{"compound": "α-cristobalite SiO2(101) with a single-silanol density of 4.9 nm⁻²", "system": "band of the Si-O stretch of OH bonded to Si (mixed with the motion of the slab's own bonds; bend of OH bonded to Si; the highest in wavenumber of 3 such; one mode per cell) at the reacting site after the step O-H* + Si(nPr)(OMe)3 → O-Si(nPr)(OMe)2* + MeOH, simulation cell of 1.6 nm²", "method": "rev-vdW-DF2", "remark": "such values missed their lab check in r2SCAN+rVV10; the product may have lower forms", "vibrational frequency in the harmonic approximation [cm-1]": 985}
{"compound": "diamond cubic Si", "space_group": "Fd-3m", "system": "vacancy-C pair (V_Si–C_Si), charge -2, C1 but nearly Cs symmetry, local vibrational mode: the 2nd highest of 2", "method": "HSE06 at r²SCAN's lattice", "remark": "the ground state's spin is unsure", "harmonic vibrational frequency (64-site supercell, single k-point) [cm-1]": 762}